Calculations on the B-vacancy pair (B_Ga–V_As) in zinc-blende gallium arsenide in F-43m, No. 216 (charge 0, spin 1/2, about Cs symmetry, nucleus: Ga with 4 As at 2.44 to 2.49 Å, 3.9 Å from the atom with the most spin, mean of 2 alike) with DFT-HSE06 (remark: this charge is never the stable one; the isotropic part lacks core polarization) yield a principal ⁶⁹Ga hyperfine value (smallest in size) of 55.8 MHz, a principal ⁶⁹Ga hyperfine value (middle in size) of 56.5 MHz and a principal ⁶⁹Ga hyperfine value (largest in size) of 60.5 MHz.
Calculations on the Ca-Mn pair (Ca_Ga–Mn_Ga) in wurtzite gallium nitride (charge 0, spin 3/2, about Cs symmetry, nucleus: Ga with 4 N at 1.89 to 2.03 Å, 3.3 Å from the atom with the most spin, mean of 2 alike) with DFT-HSE06 (remark: the isotropic part lacks core polarization) yield a principal ⁶⁹Ga hyperfine value (smallest in size) of 22.7 MHz, a principal ⁶⁹Ga hyperfine value (middle in size) of 23.1 MHz and a principal ⁶⁹Ga hyperfine value (largest in size) of 27.1 MHz.